crystal & space group & theory & width of the energy range where the principal components of Re ε differ in sign [eV] & avg. Im ε$_{inter}$ for λ from 800 to 2500 nm \\
\hline
RhMg$_{2}$ & P$\bar{6}$2m & r2SCAN & 0.00 & 22 \\
Au2ZnIn2 & Pmmn & r2SCAN & 0.00 & 34 \\
Y$_{2}$La$_{3}$CaSe$_{6}$ & C2/m & r2SCAN+rVV10 & 0.00 & 7.8 \\
BaPtZn2 & Cmcm & r2SCAN & 0.00 & 30 \\
Au$_{3}$Sr$_{2}$ & Immm & r2SCAN & 0.00 & 23 \\
Zn$_{2}$Ni$_{3}$P & R$\bar{3}$m & r2SCAN & 0.00 & 31 \\
Pd$_{3}$Sb & I4/mmm & r2SCAN & 0.00 & 56 \\
HfPd4Pt4 & I4/mmm & r2SCAN & 0.00 & 44 \\
AlAgMg & Imma & r2SCAN & 0.00 & 53 \\
Cu$_{4}$Ba$_{3}$Si$_{2}$ & C2/m & r2SCAN & 0.00 & 23 \\
Zr3Te4S2 & P3m1 & r2SCAN+rVV10 & 0.00 & 11 \\
Sr2Ag5Ga2 & P4/mmm & r2SCAN & 0.00 & 34 \\
Au$_{4}$Ag$_{2}$Ca$_{3}$ & C2/m & r2SCAN & 0.00 & 18 \\
AgRh$_{2}$Gd$_{3}$ & P4/mmm & r2SCAN & 0.00 & 30 \\
ordered Hf$_{0.5}$Zr$_{0.5}$Co$_{2}$B$_{2}$ & P4/mmm & r2SCAN & 0.00 & 18 \\
Ni9Sn2S2 & I-4m2 & r2SCAN & 0.00 & 49 \\
SrPtAuBi2 & P21/m & r2SCAN+rVV10 & 0.00 & 33 \\
BaIn8 & I4/mmm & r2SCAN & 0.00 & 73 \\
ordered Rb$_{0.5}$Na$_{0.5}$Tl$_{2}$ & P6/mmm & r2SCAN & 0.61 & 22 \\
InCu$_{5}$Sc$_{6}$ & Cmmm & r2SCAN & 0.00 & 21 \\
Pd$_{8}$Ge$_{2}$Se & C2/m & r2SCAN & 0.00 & 34 \\
Ni3B & I-4 & r2SCAN & 0.00 & 61 \\
Al8C3N4 & R-3m & r2SCAN & 0.73 & 1.1 \\
Pt$_{3}$CaP & I4mm & r2SCAN & 0.00 & 27 \\